Computed values

Cr2VO7 (P-1, No. 2)
functional: r2SCAN+U
remark: the magnetic order is undecided
net moment: 0.00 μB/atom

Fe5Sn (F-43m)
functional: r2SCAN
largest atomic moment: 2.99 μB
magnetisation: 1.83 T
size of the spin polarisation at Fermi level: 26 %
lead of parallel spins over the best other order: 119 meV per magnetic atom

ZnCoF6 (R-3, No. 148), element: Li
functional: r2SCAN+U
mean voltage of filling it with Li: 6.02 V
capacity on filling it with Li: 109 mAh/g

Rb3Au3Bi2 (R-3m, No. 166)
functional: HSE06
calculated band gap: 1.36 eV

AcMoBO6 (P21), gap: HSE06
functional: the Bethe-Salpeter equation (on r2SCAN's bands)
binding energy of the lowest singlet exciton by the Bethe-Salpeter equation: 2.100 eV
height of the lowest singlet exciton above the lowest triplet: 485.1 meV

CsRbO (F-43m, No. 216)
functional: r2SCAN
density: 4.60 g/cm³
energy above competing phases: 44 meV/atom
cohesive energy: 2.47 eV/atom

Li5ScS4 (R-3m, No. 166), NSP calculation
functional: r2SCAN
energy of formation: -1.65 eV/atom

ThCo (Cmcm)
functional: PBE
energy of formation: -0.34 eV/atom

NaVF6 (Fm-3m, No. 225), element: K
functional: r2SCAN+U
mean binding energy of K in the voids: 4.68 eV per atom
mean voltage on filling with K: 4.68 V
swelling on filling with K: 3.0 %
energy above rivals once filled with K: 14 meV per atom
size of the change of volume for each K atom added: 4.1 Å³

Rb2KAgF6 (P2_1/c, No. 14)
functional: r2SCAN
energy to give off F2: 2.99 eV per molecule
mass that the first step gives off as F2: 4.4 %

iron(III) tantalate (FeTaO4) (P2/c, No. 13)
functional: r2SCAN+U
volume: 10.9 Å³/atom

beta-cobalt(II) orthosilicate
functional: r2SCAN+U
net moment: 0.00 μB/atom

Y3RhTe4 (I-42d, No. 122)
functional: r2SCAN+rVV10
energy of formation: -1.46 eV/atom

FrMnF3 (P6_3/mmc, No. 194)
functional: r2SCAN
density: 5.60 g/cm³
energy above competing phases: 42 meV/atom

Ca2Ni3O6 (C2/m, No. 12)
functional: r2SCAN
remark: the magnetic order is undecided
net moment: 0.00 μB/atom

MnScO3 (P63cm)
functional: HSE06
calculated least direct gap: 2.76 eV
density: 4.50 g/cm³
measured: density = 4350 kg/m³

Ba2CoMnO4 (P-1, No. 2)
functional: r2SCAN+U
calculated least direct gap: 1.80 eV

Cs7Fe4Te8 (Cmm2, No. 35)
functional: PBE
density: 4.40 g/cm³
energy above competing phases: 7 meV/atom
cohesive energy: 2.98 eV/atom

NiRe2O6 (P2_1/c, No. 14)
functional: r2SCAN
net moment: 0.00 μB/atom

Na2AgSb (Cmcm)
functional: HSE06
calculated band gap: 1.08 eV

MnFe2SnS6 (P-3m1, No. 164)
functional: r2SCAN
lead of parallel spins over the best other order: -352 meV per magnetic atom

Hf2WC3 (P-3m1)
functional: r2SCAN
density: 13.70 g/cm³
energy above competing phases: 83 meV/atom
cohesive energy: 7.96 eV/atom
states at Fermi level: 0.22 per eV per atom

CuCd2ScTe4 (R-3m, No. 166)
functional: HSE06
calculated band gap: 1.63 eV

LiInSnTe4 (I-4)
functional: HSE06
calculated least direct gap: 1.71 eV